Calculated properties

## Ti7Nb3, (100) film, about 13 Å thick (on the ordered crystal's own axes), with Zr for the outermost Ti
r2SCAN meta-GGA results
work function Φ: 3.42 eV

## Ti$_2$Cu$_3$Al (Cmmm)
TASK results
magnetic moment: 0.34 Bohr magnetons per atom

## PrZn$_3$P$_3$ (P6$_3$/mmc)
HSE06 hybrid DFT results
remark: doubtful: the cells may be in different spin or electronic states, so their differences needn't come from the stated change
D(E) averaged from about 0.4 eV below to about 0.4 eV above E$_F$: 0.347 states/eV per atom
spin polarization ratio near the Fermi energy: 85.58 %
maximum local spin moment: 2.056 μ_B

## MnNi$_5$Zn$_6$ (Immm)
PET-OMat-S (machine-learned potential) results
remark: without LO-TO splitting
top zone-centre optical mode: 252 cm⁻¹

## ordered GeS$_{0.5}$Te$_{0.5}$ (P2$_1$/m), (110) slab, 13.1-Å-thick slab
HSE06 hybrid DFT results
E$_{surf}$: 0.14 J/m^2

## Ag$_4$ZnCdGe$_2$Se$_6$Te$_2$ (Pm)
DFT-LDA results
remark: doubtful: it includes the strain energy of another functional's geometry
energy relative to the composition-weighted average of Ag$_2$ZnGeSe$_3$Te and Ag$_2$CdGeSe$_3$Te in their Amm2 forms: 0.910 meV/atom

## Co$_2$B (I4/mcm)
OFR2 results
computed bandgap energy: 0.00 eV
experiment: band gap 0 eV (a metal, no gap)

## LaRuSbO6 (P312), Fe substituting for Ru, 1 in 6
DFT (PBEsol) results
ΔE$_{sub}$: -0.61 eV